DFT results

MACE-MPA-0 (machine-learned potential) run on Pd3Si2 (#166), -2.4% equibiaxial strain in (0001) (remark: without LO-TO splitting) finished: highest-frequency Γ mode without LO–TO splitting = 337 1/cm
SevenNet-l3i5+D3(BJ) (machine-learned potential) run on Sc3SbSe2Te4 (#160) (remark: without LO-TO splitting) finished: highest-frequency Γ mode without LO–TO splitting = 255 1/cm
r²SCAN+rVV10 run on HfTa2WO10 (P4mm) finished: effective mass of electrons = 1.01 m_e
DFT-r2SCAN run on CsSnS3 (#2) finished: direction-averaged optical dielectric constant = 4.344, polarization-averaged long-wavelength refractive index = 2.084